First-principles data

## Mn substituting for Sc at the coincidence interface of Al3Sc(111) with Si-terminated 3C-SiC(111), 1.16 nm² of interface per solute atom, surface cell ratio 4:13, relative rotation 13.9°, residual SiC strain 4.1% / 4.1%
r²SCAN results
remark: this method missed its lab check; an idealized interface, with no sites tried inside the SiC; the conductor would break within itself first
change in Griffith work of interfacial separation per solute atom (Rice-Wang, negative if embrittling), solute on the Al3Sc fracture surface: 0.77 eV
change in Griffith work of interfacial separation due to the solute, per unit area, solute on the Al3Sc free surface after cleavage: 0.11 J/m^2

## hcp Ru (11-21)[1-100] symmetric tilt grain boundary containing Cr, solute coverage of one atom per 0.84 nm²
RPBE results
remark: only its sign in r2SCAN was checked against measurements
Rice-Wang change in cleavage work per impurity atom (negative when embrittling), impurity at its minimum-energy site on either cleaved surface: -0.06 eV